HfCuGe2(112) surface in P4/nmm; r2SCAN; non-dissociative NH3 adsorption energy with the r2SCAN functional -1.40 eV